MnPt₂Cu₆ (C2/m) by hybrid DFT (HSE06) (remark: not the ground state; doubtful: it includes the strain energy of another functional's geometry) → E_f -0.22 eV atom⁻¹
RuPdGeSi (Pmn21) by OFR2 (remark: doubtful: it includes the strain energy of another functional's geometry) → E_f -0.48 eV atom⁻¹